With rev-vdW-DF2//r2SCAN+rVV10, we obtain for the ligand transfer F* + Hhfac → hfac* + HF, which hands hfac to the added Hf atom (originally bonded to 6 F) on HfF4(100) with one added HfF4 unit (1.52 nm² cell) (remark: not checked against measurements) an energy of the most strongly bound state found (relative to the separated reactants) of -1.00 eV.

Calculations on Fe on Al's site in wurtzite AlN (P63mc) (net spin 4 μB at charge +1 and 5 μB at charge 0) with r²SCAN (remark: this method missed its lab check) yield a transition level above valence band (+1/0) of 0.35 eV and a transition level below conduction band (+1/0) of 4.55 eV.

Calculations on the reaction Si-O + HCl → Si-Cl + H-O of one molecule with one Si-O bond in amorphous HfSiO4 (at the bond with the lowest transition state found) with r2SCAN+rVV10 (remark: barely checked against measurements; a learned potential made the glass; probably about 0.2 eV too low, to judge by coupled cluster on molecules; the search is unsure in glasses with a metal; the molecule may have easier ways to react; the attacked bond doesn't fully break; includes the molecule's move from another atom, where it may react more easily) yield an activation barrier (from the molecule's lowest state beside the bond) of 0.90 eV.

Calculations on an O atom (in C5MoO5; bonded to C, and to Ni of the surface; one of 2 alike) of reacted Mo(CO)6 (split into C5MoO5 (on Ni) and CO (on Ni)) on clean Ni(111) surface (adsorbate coverage of 1.20 per nm²) with r2SCAN on r2SCAN+rVV10 geometries (remark: other products may be lower) yield a Bader charge of O (ground state) of -1.12 e, a Bader charge of O (with the core hole, counting its charge) of -0.76 e, an adsorbate's gain of Bader electrons with the core hole (which overstates the charge transfer) of 0.90 and a range of the initial-state O 1s shifts over the like atoms (highest less lowest) of 0.11 eV.

Calculations on the N primary knock-on atom (PKA) in GaN (P63mc) (wurtzite, PKA bonded to 4 Ga, 192-atom supercell at 0 K, recoil direction [-0.79 -0.21 1 -0.34], 40° from the direction to a bonded neighbor, impact parameter 1.2 Å with the Ga atom 1.5 Å ahead) with r2SCAN molecular dynamics yield a greatest kinetic energy of any other atom (after a recoil of 11.9 eV) of 1.4 eV, a greatest kinetic energy of any other atom (after a recoil of 14.3 eV) of 2.3 eV, a greatest kinetic energy of any other atom (after a recoil of 17.2 eV) of 1.6 eV, a greatest kinetic energy of any other atom (after a recoil of 20.6 eV) of 2.3 eV, a greatest kinetic energy of any other atom (after a recoil of 24.8 eV) of 3.8 eV and a greatest kinetic energy of any other atom (after a recoil of 29.7 eV) of 6.8 eV.

Calculations on a Mo atom (in C12H30MoN4; bonded to 4 N, and to W of the surface) of reacted Mo(NtBu)2(NMe2)2 (split into C10H24MoN3 (on W) and C2H6N (on W)) on clean W(110) surface (adsorbate coverage of 0.67 per nm²) with PBEsol ΔSCF on r2SCAN+rVV10 geometries (remark: its lab check passed, but had no case like this; its calibration, in a metal, may not carry over; other products may be lower; less sure for a transition metal in a compound) yield a core-level Mo 3d5/2 binding energy (from the Fermi level, calibrated to one measured line) of 228.34 eV.

Calculations on the etch step Cl(g) → Cl (on its neighbour Si), with none of the surface's bonds parted (the first reaction of Cl• near the Si-Si back bond of (*GeCl)(*Si)2SiCl) on 2×1-reconstructed Si0.5Ge0.5(100) surface, one Cl per dimer atom (near the site: one Si atom starts bonded to Si at 2.35, Ge at 2.38, Ge at 2.40, Ge at 2.40 Å, 1.22 nm² cell) with HSE06-D3(BJ)//r2SCAN+rVV10 (remark: this method missed its lab check on barriers; another bond may react more easily; its electronic state is in doubt; one random arrangement of the alloy; semilocal DFT tends to lower or remove radicals' barriers; the etchant has already bound at the start; the saddle may be that of another motion) yield an activation barrier (from the start of the path) of 0.00 eV.

Calculations on the aqueous cleavage of the Si-Si bond of Si(OH)-Si at a corner of a ten-atom cage cut from silicon and capped with H, as on a (111) face (a cluster model of silicon) by water (helped by NH3) (microsolvated by 3 additional H2O, c(etchant) = 1 mol/L, direct path without an adduct) with ωB97M-V/C-PCM//B3LYP-D4 (remark: this method missed its lab check) yield a Gibbs energy barrier at 25 °C (largest rise from the reactants or any minimum reached first) of 59.4 kJ/mol and a log10 of the Eyring rate per bond in s⁻¹ (25 °C, 1 mol/L of etchant) of 2.4.

Calculations on a germanium–germanium defect pair (Ge(Si)–Ge(Si)) in β-Si3N4 (spin-polarized, total moment 1 μB at charge state -1 and 0 μB at charge state -2, not the lowest-energy structure but a metastable one at charge state -2) with HSE06 (remark: one charge is never the lowest (negative U)) yield a transition level above valence band (-1/-2) of 5.09 eV and a transition level below conduction band (-1/-2) of 0.67 eV.

With r2SCAN ΔSCF on r2SCAN+rVV10 geometries, we obtain for an O atom (bonded to C, and to 2 Hf of the surface) of intact adsorbed Cr(CO)6 on surface-hydroxylated m-HfO2(-111) (2.3 OH_t and 2.3 OH_br per nm²) (adsorbate coverage of 0.76 per nm²) (remark: not checked against measurements; a bond of the surface opens; less sure, as electrons probably drifted into a level that the hole pulls down) a core-level O 1s binding-energy shift (relative to O bonded to C in gaseous Cr(CO)6) of -3.13 eV and a final-state (screening) part of the O 1s shift (relative to O bonded to C in gaseous Cr(CO)6) of -1.30 eV.

Calculations on the reaction Ru(cymene)(chd)* → Ru(chd)* + cymene* on Ru(0001) precovered with 3.8 NH per nm² (1.59 nm² cell, chd: 1,3-cyclohexadiene, cymene: p-cymene) with harmonic transition-state theory on r2SCAN+rVV10//rev-vdW-DF2 (remark: the same calculation in rev-vdW-DF2 missed its lab check on clean surfaces' barriers; any barrier to entering the layer is left out; DFT didn't follow the whole path; the saddle is mainly another motion than the bond's breaking; may be too fast, as any rise to the separated fragments isn't counted) yield a log10 of the reaction probability per collision from the gas (300 °C, if the layer doesn't block it) of -1.4.

Calculations on the reaction Si-H + HBr → Si-Br + H2 of one molecule with one Si-H bond in hydrogenated amorphous silicon carbonitride (SiCN:H) with 21% H (modelled as Si46N32C26H28) (at one 1.49 Å bond picked for a low transition state, with the attacked Si bonded to H at 1.49, N at 1.81, C at 1.94 and C at 2.13 Å, and the leaving H to 1 Si, at the transition state) with r2SCAN+rVV10 (remark: the glass is a bond-switching model; the highest of 2 saddles) yield an imaginary wavenumber with the rest of the glass held still of 27 cm-1, a distance from the attacked Si to the leaving H of 2.90 Å, a distance from the attacked Si to the molecule's Br of 3.59 Å, a distance from the molecule's Br to the transferred H of 2.59 Å and a distance from the leaving H to the transferred H of 0.76 Å.

With BEEF-vdW on rescaled rev-vdW-DF2 geometries, we obtain for Ti(0001) with one Ti atom 4.5 Å below the surface replaced by Ir (remark: the same calculation in rev-vdW-DF2 missed its lab check on pure metals; magnetic, but relaxed without spin) a substitution energy (Ir taken from solid Ir, Ti returned to solid Ti) of -1.36 eV.

With rev-vdW-DF2, we obtain for the reaction IrH(PF3)4* → IrH(PF3)3* + PF3* on Ir(111) precovered with 5.6 CO per nm² (1.61 nm² cell) (remark: this method puts whole depositions too far uphill; an adsorbed state may be short-lived) a reaction energy (each species adsorbed separately) of -2.73 eV.

With r2SCAN+rVV10 with PBEsol's Born charges and ε∞, we obtain for perovskite-phase SrZrO3 with 1 yttrium and 1 niobium co-substituted for zirconium in every 8 formula units (lowest-energy configuration located, stress-free, space-group symmetry P-1, a_pc ≤ b_pc ≤ c_pc, clamped single domain at 0 K) (remark: not checked against measurements) a permittivity between fields of ±1 MV/cm (along a) of 56.6, a polarization induced by 1 MV/cm (along a) of 4.93 μC/cm² and an energy density stored at 1 MV/cm (along a) of 2.36 J/cm³.

With rev-vdW-DF2, we obtain for Co(CH2CHCH2)(CO)3(ads) → Co(CH2CHCH)(CO)3(ads) + H(ads) on CoSi2(111) (Si termination, I precoverage 6.1 nm⁻²) (1.49 nm² surface supercell) (remark: this method missed its lab check on clean surfaces' barriers; the barrier may be far too high, as the path may not begin at the reactant's lowest pose; the layer rearranges into a higher form than its reference, and a lower one may exist; the search may have missed a lower arrangement of the layer; it binds differently on the clean surface) an energy of the transition state less that on the clean surface, both relative to the gas of 1.65 eV.

Calculations on a surface O atom (bonded to Ga, and to W of the adsorbate; 0.2 Å below the adsorbate-free surface's top heavy atom; one of 2 alike) beside the adsorbed product of the step O-H* + O-WF5* → (O)2WF4* + HF (earlier: WF6 binds at O-H and loses F as HF) on amorphous InGaZnO4 bearing 6.9 OH groups per square nanometer (adsorbate coverage of 0.86 per nm²) with PBEsol ΔSCF on r2SCAN+rVV10 geometries (remark: its lab check passed, but had no case like this; one small patch, and a learned potential made the glass; the surface is metastable, as it has a lower form; the product may have lower forms) yield a core-level O 1s binding energy (from the vacuum level of the adsorbate-free surface, calibrated to one measured line) of 536.59 eV and a core-level O 1s binding-energy shift (relative to the substrate's own line) of 1.95 eV.

With r2SCAN+rVV10//rev-vdW-DF2, we obtain for AlCl3 adsorbed on Al/Co-terminated CoAl(110) precovered with 6.6 CO per nm² (0.91 nm² cell) (remark: the same calculation in rev-vdW-DF2 missed its lab check on clean surfaces; the layer rearranges into a higher form than its reference, and a lower one may exist; the slab's lower magnetic state isn't used) an adsorption energy (negative if bound) of -1.68 eV.

With r²SCAN, we obtain for interstitial hydrogen in amorphous indium silicon oxide (In:Si = 14:1) (average over sites) (remark: a learned potential made the glass; not checked against measurements; in r2SCAN it would probably ionise first at some sites) a lowest single-hop barrier (charge -1, H moves among the metals) of 0.84 eV.

With r2SCAN molecular dynamics, we obtain for one impact of a neutral 15 eV Ar atom on rearranged form of amorphous SiO2 with F (incident along the normal, aimed at a point 0.1 Å from the highest atom, which is F, on a line that passes 0.10 Å from F 0.8 Å above the top and 1.02 Å from Si 0.4 Å below the top, slab at 0 K, depths below the host's highest atom, negative above it) (remark: the total energy wasn't well conserved; one trajectory, not a mean; a learned potential made the glass) a gain in potential energy (at 111.8 fs) of 9.13 eV, a gain in potential energy (at 153.2 fs) of 9.02 eV, a gain in potential energy (at 279.1 fs) of 8.01 eV, a gain in potential energy (at 405.1 fs) of 6.95 eV, a gain in potential energy (at 573.1 fs) of 5.76 eV and a gain in potential energy (at 699.1 fs) of 5.22 eV.

With LAK on r2SCAN geometries, we obtain for hexagonal SiC (4H, P6₃mc) with 1.3×10²¹ V atoms/cm³ occupying 2.78% of the Si positions (periodic neutral impurity centers of C_1h symmetry, pseudo-cubic site with a first shell of 4 C, pristine r2SCAN lattice vectors, non-SOC calculation) (remark: not checked against measurements; another form is close in energy, and other methods may prefer it) a calculated mean energy of the lowest majority-spin V d level in the gap (above the valence band edge) of 1.15 eV, a calculated bottom of the lowest majority-spin V d level in the gap (above the valence band edge) of 1.07 eV, a calculated top of the lowest majority-spin V d level in the gap (above the valence band edge) of 1.22 eV, a filling of the lowest majority-spin V d level in the gap of 100 % and a share on V of the lowest majority-spin V d level in the gap of 82 %.

Calculations on the nitrogen interstitial in baddeleyite (ZrO2) (net spin moment: 0 μB for charge -1, 1 μB for charge -2) with DD-r2SCAN (remark: a lower electronic state was found; one charge is never the lowest (negative U); one vibration describes it poorly; the carrier changes its orbital on the way; the host also self-traps holes; such barriers missed their lab check, and real ones can be far lower) yield a classical capture barrier from the configuration-coordinate curves (hole capture at charge -2) of 0.99 eV.

With ωB97M-V//ωB97X-D3(BJ), we obtain for the gas-phase protolysis Rh(acac)(cod) + (CH3)2NNH2 → Rh(CH3N(CH3)NH)(cod) + Hacac (Hacac: acetylacetone (enol), acac: acetylacetonate, cod: 1,5-cyclooctadiene) (remark: this method missed its lab check on activation energies; the saddle lies below the separated products) an activation enthalpy at 298 K (from separated reactants, singlet path) of 74.0 kJ/mol.

With r2SCAN+rVV10//rev-vdW-DF2, we obtain for *Hf(NH2)F → *Hf(NH)F + *H on the Hf/N-terminated HfN(100) facet (remark: the same calculation in rev-vdW-DF2 missed its lab check; the barrier may be too low, as DFT didn't follow the whole path) an activation barrier from the adsorbed reactant of 0.87 eV.